First-principles data

crystal, space group, case, functional, remark, "change in relaxed ideal work of fracture per Sn atom (energy at the new surface minus that in the bulk, negative if embrittling) [eV]", relative change in relaxed W_sep vs. the pure crystal [%]
Ru, P63/mmc, "cleavage through a sheet of Sn on Ru sites in the (0001) plane, 3.95 Sn per nm² or 1 per 4 primitive cells of the plane, neutral cell, cut between atomic planes 2.13 Å apart", r²SCAN, this method missed its lab check; r2SCAN probably overstates the clean faces' magnetism, -2.29, -25.2